Calculated properties

[r²SCAN on HSE06 geometries] wurtzite AlN, pair made of Si incorporated on the Al sublattice and Ti incorporated on the Al sublattice, charge 0, spin 1, about C1 symmetry, nucleus: Al with 4 N at 1.83 to 1.97 Å, 3.14 Å from the atom with the most spin: quadrupole coupling eQVzz/h of ²⁷Al = 6.02 MHz, net spin on the atom (in its Voronoi cell) = 0.007 electrons
[DD-PBE0 on HSE06 geometries] α-Al2O3, Cr incorporated on the Al sublattice, charge +1, spin 1, about C1 symmetry, nucleus: Al with 6 O at 1.85 to 1.96 Å, 3.26 Å from the atom with the most spin, mean of 2 alike: quadrupole coupling eQVzz/h of ²⁷Al = -1.78 MHz, net spin on the atom (in its Voronoi cell) = 0.003 electrons